Calculated properties

| formula | space group | method | result |
|---|---|---|---|
| CaPtIrO6 | P-31c | r2SCAN meta-GGA | average spin moment per Ir atom including induced moments 3 Bohr magnetons |
| Sr2LaRuO6 | P21/c | r2SCAN meta-GGA | average spin moment per Ru atom including induced moments 3 Bohr magnetons |
| Hf2Ti3Ir | P63/mmc | r2SCAN meta-GGA | average spin moment per Ti atom including induced moments 0.30 Bohr magnetons |
| ScAl | P4/mmm | r2SCAN meta-GGA | average spin moment per Sc atom including induced moments 0.35 Bohr magnetons |
| CsEu(BH4)3 | P21212 | r2SCAN+U | average spin moment per Eu atom including induced moments 7 Bohr magnetons |
| CoWTeO6 | P21212 | r2SCAN+U+rVV10 | average spin moment per Co atom including induced moments 3 Bohr magnetons |
| Ba2AlTiTe5 | Cmc21 | r2SCAN+rVV10 | average spin moment per Ti atom including induced moments 1 Bohr magnetons |
| BaNi2Rh | R3m | r2SCAN meta-GGA | average spin moment per Rh atom including induced moments 0.40 Bohr magnetons |